## zinc-blende indium monophosphide
LDA results
ν (Hill average): 0.294
Vickers hardness (empirical model): 5.120 GPa
speed of sound (longitudinal, polycrystalline): 4.886 km/s
polycrystalline shear wave velocity: 2.641 km/s
Debye temperature from elastic wave velocities: 300.5 K
experiment: Poisson's ratio 0.36, Vickers hardness 530 kgf/mm² (single crystal), longitudinal speed of sound 5.16 km/s, transverse speed of sound 3.103 km/s (zincblende, 300 K, one of two shear modes), Debye temperature 420 K (cubic, 300 K)